DFT results

diamond cubic silicon, Ga-vacancy complex, μ_tot(q = +1) = 0 μB, μ_tot(q = 0) = 1 μB | HISS (remark: such values missed their lab check) | luminescence band width at 0 K for capture of a hole by the defect with charge 0 0.11 eV